Simulation summary

When Si-for-W substitution in amorphous Ru46W28N26 (mean over sites) is calculated with PBEsol on r²SCAN geometries (remark: not checked against measurements; a learned potential made the glass; only 2 sites gave a value), the site-substitution energy against elemental bulk Si and W is 0.30 eV.

When one Sb atom replacing one Al atom 5.7 Å under the Al-terminated (100) face of NiAl is calculated with r²SCAN+rVV10 on rescaled rev-vdW-DF2 geometries (remark: the same calculation in rev-vdW-DF2 missed its lab check on pure metals; the clean slab may be magnetic), the formation energy of substitutional Sb at the Al site relative to SbH3(g) − 3/2 H2(g) and Al(s) is 0.93 eV.

When Zn-for-Ru substitution in amorphous Ru80P20 (mean over sites) is calculated with RPBE on r²SCAN geometries (remark: not checked against measurements; a learned potential made the glass), the site-substitution energy against elemental bulk Zn and Ru is -0.11 eV.

When In in place of one N atom in the top plane of the TiN(100) surface (In relaxes off the site) is calculated with BEEF-vdW on rescaled rev-vdW-DF2 geometries (remark: the same calculation in rev-vdW-DF2 missed its lab check on pure metals; run without spin, though it may be magnetic), the E_f(In_N), In reference InH3(g) − 3/2 H2, removed N to NH3(g) − 3/2 H2 is 0.22 eV.

We ran BEEF-vdW on rescaled rev-vdW-DF2 geometries on In_Ti in TiSi(210) (Si/Ti-terminated, site depth 0.8 Å) (axes b < c < a, In relaxes off the site) (remark: the same calculation in rev-vdW-DF2 missed its lab check on pure metals) and found that its formation energy of substitutional In at the Ti site relative to InH3(g) − 3/2 H2(g) and Ti(s) is 0.21 eV and its energy of segregation from the corresponding site 5.1 Å deep to this site (negative if favorable) is -1.92 eV.

When Ti in place of one Zr atom 1.1 Å below the Si-terminated ZrSi2(021) surface (axes c < a < b) is calculated with BEEF-vdW on rescaled rev-vdW-DF2 geometries (remark: the same calculation in rev-vdW-DF2 missed its lab check on pure metals), the E_sub (Ti replacing Zr, solid Ti and Zr as references) is 0.49 eV and the energy of segregation from the corresponding site 4.6 Å deep to this site (negative if favorable) is -0.04 eV.

We ran RPBE on r²SCAN geometries on Zn-for-Ti substitution in amorphous Ru50Ti50 (mean over sites) (remark: not checked against measurements; a learned potential made the glass; only 1 site gave a value) and found that its site-substitution energy against elemental bulk Zn and Ti is 0.66 eV.

When Ir substituting for one Ti atom at a depth of 4.0 Å in Al-terminated Al3Ti(110) is calculated with rev-vdW-DF2 (remark: this method missed its lab check on pure metals), the E_sub (Ir replacing Ti, solid Ir and Ti as references) is -0.29 eV.

When iridium replacing one titanium atom 4.6 Å below the C54 TiSi2(131) surface terminated by silicon and titanium (axes a < b < c) is calculated with rev-vdW-DF2 (remark: this method missed its lab check on pure metals), the E_sub (Ir replacing Ti, solid Ir and Ti as references) is 0.52 eV.

When Mg substituting for one Si atom at a depth of 5.4 Å in Sc-terminated ScSi(010) (axes c < a < b) is calculated with BEEF-vdW on rescaled rev-vdW-DF2 geometries (remark: the same calculation in rev-vdW-DF2 missed its lab check on pure metals), the E_sub (Mg replacing Si, solid Mg and Si as references) is 2.39 eV.

When In-for-W substitution in amorphous W39Si23N38 (mean over sites) is calculated with RPBE on r²SCAN geometries (remark: not checked against measurements; a learned potential made the glass), the site-substitution energy against elemental bulk In and W is 1.31 eV.

When Hf in place of one Ru atom 4.2 Å below the Al/Ru-terminated RuAl(110) surface is calculated with BEEF-vdW on rescaled rev-vdW-DF2 geometries (remark: the same calculation in rev-vdW-DF2 missed its lab check on pure metals), the E_sub (Hf replacing Ru, solid Hf and Ru as references) is 0.24 eV.

When Au-for-Mo substitution in amorphous Mo2C (mean over sites) is calculated with RPBE on r²SCAN geometries (remark: not checked against measurements; a learned potential made the glass), the site-substitution energy against elemental bulk Au and Mo is 1.31 eV.

We ran PBEsol on r²SCAN geometries on In-for-Ni substitution in amorphous Ni55W45 (mean over sites) (remark: not checked against measurements; a learned potential made the glass) and found that its site-substitution energy against elemental bulk In and Ni is 1.35 eV.

We ran r²SCAN+rVV10 on rescaled rev-vdW-DF2 geometries on the Pd_Ti defect 2.2 Å below the Ti(0001) surface (remark: the same calculation in rev-vdW-DF2 missed its lab check on pure metals; magnetic, but relaxed without spin) and found that its E_sub (Pd replacing Ti, solid Pd and Ti as references) is -0.58 eV and its energy of segregation from the corresponding site 4.5 Å deep to this site (negative if favorable) is 0.31 eV.

When a substitutional W atom in the top layer of Ru(10-11) is calculated with rev-vdW-DF2 (remark: this method missed its lab check on pure metals), the E_sub (W replacing Ru, solid W and Ru as references) is 0.00 eV and the energy of segregation from the corresponding site 4.4 Å deep to this site (negative if favorable) is 0.28 eV.

We ran r²SCAN+rVV10 on rescaled rev-vdW-DF2 geometries on Mg-for-N substitution at one site 2.4 Å below the N-terminated epsilon-TaN(10-11) surface (Mg relaxes off the site) (remark: the same calculation in rev-vdW-DF2 missed its lab check on pure metals; metastable, as the impurity lies over 1 eV lower away from the site) and found that its E_f(Mg_N) with μ_Mg from bulk Mg and μ_N = E(NH3, g) − 3/2 E(H2) is 8.56 eV.

We ran RPBE on rescaled rev-vdW-DF2 geometries on Ni-terminated δ-Ni2Si(100) with Sc substituted for one Si atom 3.1 Å below the surface (axes b < a < c) (remark: the same calculation in rev-vdW-DF2 missed its lab check on pure metals; the clean slab may be magnetic; run without spin, though it may be magnetic; metastable, as a structure with a displaced host atom lies lower) and found that its E_sub (Sc replacing Si, solid Sc and Si as references) is 0.87 eV.

When K-for-Ta substitution in amorphous Ir45Ta55 (mean over sites) is calculated with RPBE on r²SCAN geometries (remark: not checked against measurements; a learned potential made the glass; only 2 sites gave a value), the site-substitution energy against elemental bulk K and Ta is 6.13 eV.

When Pd in place of one Si atom 0.4 Å below the Si-terminated TaSi2(10-12) surface is calculated with BEEF-vdW on rescaled rev-vdW-DF2 geometries (remark: the same calculation in rev-vdW-DF2 missed its lab check on pure metals), the E_sub (Pd replacing Si, solid Pd and Si as references) is 0.42 eV and the energy of segregation from the corresponding site 4.2 Å deep to this site (negative if favorable) is -0.92 eV.

We ran PBEsol on r²SCAN geometries on Ti-for-Zr substitution in amorphous Zr41Si11N48 (mean over sites) (remark: not checked against measurements; a learned potential made the glass) and found that its site-substitution energy against elemental bulk Ti and Zr is 0.20 eV.

We ran rev-vdW-DF2 on Pt substituting for one Si atom in the outermost layer of the Mo/Si-terminated tetragonal MoSi2(110) surface (remark: this method missed its lab check on pure metals) and found that its E_sub (Pt replacing Si, solid Pt and Si as references) is -0.53 eV and its energy of segregation from the corresponding site 4.5 Å deep to this site (negative if favorable) is -2.76 eV.

When Si-terminated MnP-type RhSi(011) with one Si atom replaced by Pd at a depth of 1.4 Å (axes b < a < c, Pd relaxes off the site) is calculated with rev-vdW-DF2 (remark: this method missed its lab check on pure metals), the E_sub (Pd replacing Si, solid Pd and Si as references) is 2.53 eV and the energy of segregation from the corresponding site 4.2 Å deep to this site (negative if favorable) is -0.48 eV.

We ran r²SCAN+rVV10 on rescaled rev-vdW-DF2 geometries on Sb in place of one Mo atom in the top plane of the Mo(111) surface (remark: the same calculation in rev-vdW-DF2 missed its lab check on pure metals) and found that its formation energy of substitutional Sb at the Mo site relative to SbH3(g) − 3/2 H2(g) and Mo(s) is -3.80 eV and its energy of segregation from the corresponding site 5.2 Å deep to this site (negative if favorable) is -3.48 eV.